At the optB86b-vdW level, the neutral point defect V_Se in Pd2AgSe4 (Fd-3m) (cell size N_atoms = 56) shows a DOS within ~0.4 eV of EF of 0.489 states/eV per atom.